| Crystal | Symmetry | Case | Theory | Remark | Prefactor A of the repulsive energy per unit length A/w² between steps a distance w apart [meV Å] |
|---|---|---|---|---|---|
| Cu | Fm-3m, cubic | close-packed B-type step (triangular microfacet) on the (111) surface, unreconstructed, one layer high | RPBE on rescaled PBEsol geometries | not checked against measurements; fitted to a few narrow terraces | 171 |